{"compound": "AuCu₄", "space_group": "Immm", "method": "r2SCAN", "formation energy [eV per atom]": 0.0}
{"compound": "Mg2PbSnTe4", "space_group": "P2/m", "method": "BEEF-vdW", "formation energy [eV per atom]": -0.6}
{"compound": "Zr₃RuZn₂", "space_group": "P3̄m1", "method": "r2SCAN+SOC", "remark": "doubtful: it includes the strain energy of another functional's geometry", "formation energy [eV per atom]": -0.4}
{"compound": "RuIr₂Cu₂Al₄", "space_group": "I4̄m2", "method": "PBEsol", "formation energy [eV per atom]": 0.0}
{"compound": "TlHfS₂Cl", "space_group": "P2₁/m", "method": "r2SCAN", "formation energy [eV per atom]": -1.6}
{"compound": "LaFI2", "space_group": "P63/mmc", "method": "r2SCAN+D3(BJ)", "formation energy [eV per atom]": -2.9}
{"compound": "Cs₂LiAgBr₄", "space_group": "P4mm", "method": "r2SCAN+D3(BJ)", "formation energy [eV per atom]": -1.7}
{"compound": "Hf₄SbAs₂P", "space_group": "P6̄m2", "method": "r2SCAN", "formation energy [eV per atom]": -1.1}
{"compound": "HfPd₄Zn₅", "space_group": "P4/mmm", "method": "HSE06", "remark": "doubtful: it includes the strain energy of another functional's geometry", "formation energy [eV per atom]": -0.6}
{"compound": "Zn₃HgS₄", "space_group": "P6₃mc", "method": "MACE-MPA-0 (machine-learned potential)", "formation energy [eV per atom]": -0.6}
{"compound": "Sc₃GeS₂", "space_group": "P3̄m1", "method": "WC", "formation energy [eV per atom]": -1.6}
{"compound": "TaW₂S₄Te₂", "space_group": "Cm", "method": "PET-OMat-S (machine-learned potential)", "remark": "doubtful: it includes the strain energy of another functional's geometry", "formation energy [eV per atom]": -0.6}
{"compound": "MgIr2Sn2", "space_group": "P-3m1", "method": "PET-OMat-S (machine-learned potential)", "formation energy [eV per atom]": -0.3}
{"compound": "MgScNiCu", "space_group": "F4̄3m", "method": "PBEsol", "formation energy [eV per atom]": -0.3}
{"compound": "Sn₃Ge₃Si₂C₄", "space_group": "P1", "method": "HSE06", "remark": "doubtful: it includes the strain energy of another functional's geometry", "formation energy [eV per atom]": 0.6}
{"compound": "La₂PdAgGe₂", "space_group": "P6̄m2", "method": "PBEsol", "formation energy [eV per atom]": -0.8}
{"compound": "RhPt₅Pd₄", "space_group": "P4/mmm", "method": "HSE06", "remark": "doubtful: it includes the strain energy of another functional's geometry", "formation energy [eV per atom]": 0.0}
{"compound": "Zn₂VO₄", "space_group": "C2/m", "method": "HSE06", "remark": "doubtful: it includes the strain energy of another functional's geometry", "formation energy [eV per atom]": -1.9}
{"compound": "CoPt2Ni3", "space_group": "Cm", "method": "r2SCAN", "formation energy [eV per atom]": -0.1}
{"compound": "AgSb3", "space_group": "R-3m", "method": "LDA", "remark": "doubtful: it includes the strain energy of another functional's geometry", "formation energy [eV per atom]": 0.1}
{"compound": "MgHf2C", "space_group": "R3m", "method": "HSE06", "remark": "doubtful: it includes the strain energy of another functional's geometry", "formation energy [eV per atom]": -0.5}
{"compound": "Ti₄AgAu₃Zn₈", "space_group": "I4/mmm", "method": "SOGGA", "remark": "doubtful: it includes the strain energy of another functional's geometry", "formation energy [eV per atom]": -0.2}
{"compound": "B₄P₃N", "space_group": "Imm2", "method": "rev-vdW-DF2", "formation energy [eV per atom]": -0.2}
{"compound": "Hf2SnS4Se2", "space_group": "Cm", "system": "sheet, 1 layer", "method": "PET-MAD-S 1.6+D3(BJ) (machine-learned potential)", "formation energy [eV per atom]": -1.3}